{"compound": "MgGeO3", "space_group": "C2/m", "system": "(100) surface", "method": "r2SCAN", "adsorption energy of H2O by the try's functional [eV]": -0.82}